[r²SCAN+rVV10] NbRhGe (Pnma): shear modulus G = 102 GPa, elastic modulus (E) = 267 GPa